First-principles data

Task: estimate the r2SCAN result for Mg1 O2 Zn1 in P3m1.
Answer: mean sound velocity (Debye average) 3.70 km s⁻¹, max. P-wave velocity V_P over all directions 6.97 km s⁻¹, minimum sound velocity over all directions 3.26 km s⁻¹, characteristic acoustic impedance of the polycrystalline material 29.1 MRayl and Cahill minimum thermal conductivity κ_min at 300 K 1.17 W/m-K

Task: estimate the r2SCAN result for the (100) face of strontium nickel molybdate (Sr2NiMoO6) in I4/m.
Answer: ionisation energy 5.60 eV

Q: What does r²SCAN+rVV10 give for HgIn2Se4 in I-4?
A: The lowest zone-centre optical mode frequency is 43 1/cm and the maximum phonon frequency ω_max is 231 1/cm.

Q: What does r²SCAN+DMFT at 600 K with a U on the anions, paramagnetic, from the conductivity under 0.5 eV give for Ir1 Mg1 O4 in P2/c (double counting: following, bands: r2scan, kelvin: 600, wavelength: 633) (remark: as a metal, which may be false)?
A: The plasma energy from the DMFT conductivity integrated up to 0.5 eV is 2.77 eV.

Q: What does r2SCAN give for Zn3AlRhO6 in R3m?
A: The density is 5.86 g/cm3, the signed distance to the hull of all other phases (positive above) is 41 meV/atom and the cohesive energy of the solid is 4.61 eV/atom.

Task: estimate the r2SCAN result for the (001) surface of Sr10MnRu4O20 in I4/m.
Answer: workfunction 2.28 eV

Task: estimate the HSE06 result for Cd1 S4 Zn3 in Pmn21.
Answer: magnetic moment 0.00 μB/atom

Task: estimate the r²SCAN+rVV10 result for Cu2C6N5H4Br in Cc.
Answer: modulus of elasticity in shear 18 GPa and modulus of elasticity 47 GPa